Computed values

According to PBE, monoclinic calcium sulfite [P2₁/m] has a magnetic moment of 0.00 μB per atom.
At the r²SCAN level, BaSiH2 [Pnma] shows a mean atomic volume of 18.6 Å^3/atom.
According to r²SCAN+U fit to orders, hexagonal Br₃CsV [P6₃/mmc] (transition: Néel) has a Curie–Weiss temperature Θ_CW from exchange parameters fitted to magnetic orderings of -339 K, a spin-wave bandwidth from exchange constants fitted to magnetic orderings of 55 meV and a magnon speed from a fit to the energies of magnetic configurations of 26.7 km s⁻¹.
At the r²SCAN level, orthorhombic Co₆Ga₆Hf [Immm] shows a mean atomic volume of 13.3 Å^3/atom.
According to PBE, hexagonal NbRhSn [P6₃/mmc] has a formation energy per atom of -0.36 eV per atom.
According to r²SCAN+rVV10, hexagonal BeCl₄Hg₃Te₂ [P6₃mc] has a magnetic moment of 0.00 μB per atom.
At the r²SCAN level, Ba9Pd [Immm] shows a mean atomic volume of 59.5 Å^3/atom.
According to HSE06, tetragonal BiO₆RbTi₂ [I4mm] has a calculated minimum direct energy gap of 4.19 eV.
At the r²SCAN level, rhombohedral ClSTa [R3m] shows a mean atomic volume of 20.9 Å^3/atom.
According to HSE06, hexagonal BaBiCu [P6₃/mmc] has a calculated minimum direct energy gap of 0.31 eV.
At the r²SCAN level, monoclinic Ba₁₁Sb₄Se₅ [C2/m] shows a formation energy per atom of -1.79 eV per atom.
According to r²SCAN, tetragonal Li₃Ni₂Sc₃Sn₃ [I4̄m2] has a magnetic moment of 0.00 μB per atom.